Simulation summary

AlCd3CuTe5 (C2221) | HSE | theoretical energy gap 1.74 eV
LaYB2O6 (Pmn21) | HSE | theoretical energy gap 6.47 eV